## TiWO5 (space group Amm2), -0.75% biaxial strain in the (100) plane
MACE-MPA-0 (machine-learned potential) results
ΔE vs. the undeformed cell: 2.078 meV per atom
direction-averaged in-plane stress σ_ip (positive for tension): -3.324 GPa

## Nb2CN (space group Imma), +1% uniaxial strain along [100]
PET-OMat-S (machine-learned potential) results
ΔE vs. the undeformed cell: 1.804 meV per atom
uniaxial tensile stress (negative in compression): 4.984 GPa

## SnHfS₂Se₂ (space group Cm, #8), (001)-plane biaxial strain: +1.6%
MACE-MPA-0 (machine-learned potential) results
ΔE vs. the undeformed cell: 2.948 meV per atom
direction-averaged in-plane stress σ_ip (positive for tension): 1.117 GPa

## austenitic GaMnNi₂, uniaxially strained by +1.5% along [111], zero transverse strain
SevenNet-0 (machine-learned potential) results
ΔE vs. the undeformed cell: 1.878 meV per atom
uniaxial tensile stress (negative in compression): 3.188 GPa

## TaSiCSn (space group Pmm2), -2.4% biaxial strain in the (001) plane
PET-OMat-S (machine-learned potential) results
ΔE vs. the undeformed cell: 14.62 meV per atom
direction-averaged in-plane stress σ_ip (positive for tension): -5.879 GPa

## strontium titanate (space group R3m, #160), (112̄0)-plane biaxial strain: +2.25%
rev-vdW-DF2 results
remark: doubtful: the cells may differ in a second way, such as a distortion that only some of them made, so their differences needn't come from the stated change
ΔE vs. the undeformed cell: 11.23 meV per atom

## ordered Mg₀.₅Zn₀.₅O (space group P4/mmm, #123), uniaxial strain ∥ [100]: +2%
DFT (PBE) results
ΔE vs. the undeformed cell: 3.597 meV per atom
uniaxial tensile stress (negative in compression): 4.354 GPa

## CsCl-type PdMg (space group Pm3̄m, #221), uniaxial strain ∥ [001]: +3%
EAM (force field) results
ΔE vs. the undeformed cell: -0.811 meV per atom
uniaxial tensile stress (negative in compression): -0.519 GPa

## Ni₃Rb₂S₄ (space group Fmmm, #69), uniaxial strain ∥ [010]: -2.25%
PET-OMat-S+D3(BJ) (machine-learned potential) results
ΔE vs. the undeformed cell: 1.864 meV per atom
uniaxial tensile stress (negative in compression): -1.296 GPa

## ordered Ba₀.₅Sr₀.₅TiO₃ (space group Pmm2, #25), (100)-plane biaxial strain: +0.5%
PET-OMat-S+D3(BJ) (machine-learned potential) results
ΔE vs. the undeformed cell: 0.429 meV per atom
direction-averaged in-plane stress σ_ip (positive for tension): 1.179 GPa

## ordered Mo₀.₂₅W₀.₇₅S₂ (space group Imm2, #44), uniaxial strain ∥ [001]: +1.2%
PET-OMAD-S+D3(BJ) (machine-learned potential) results
ΔE vs. the undeformed cell: 1.670 meV per atom
uniaxial tensile stress (negative in compression): 2.725 GPa

## TiZrHfN₃ (space group P6̄m2, #187), (0001)-plane biaxial strain: +1%
PET-OMAD-S (machine-learned potential) results
ΔE vs. the undeformed cell: 3.644 meV per atom
direction-averaged in-plane stress σ_ip (positive for tension): 5.338 GPa

## thortveitite-type In2Ge2O7 (space group C2/m), -1.5% uniaxial strain along [001], other dimensions held
DFT (PBEsol) results
ΔE vs. the undeformed cell: 2.188 meV per atom
uniaxial tensile stress (negative in compression): -3.152 GPa

## ordered Ge₀.₇₅Si₀.₂₅ (space group P3m1, #156), uniaxial strain ∥ [0001]: -1%
DFT-LDA results
ΔE vs. the undeformed cell: 1.243 meV per atom
uniaxial tensile stress (negative in compression): -1.890 GPa

## ordered Ga₀.₅Al₀.₅Sb (space group P4̄m2, #115), uniaxial strain ∥ [110]: +2%
DFT-LDA results
ΔE vs. the undeformed cell: 2.224 meV per atom
uniaxial tensile stress (negative in compression): 1.287 GPa

## NbTa₂Si₆ (space group C222, #21), (100)-plane biaxial strain: -1.6%
PET-OMat-S (machine-learned potential) results
ΔE vs. the undeformed cell: 10.56 meV per atom
direction-averaged in-plane stress σ_ip (positive for tension): -7.433 GPa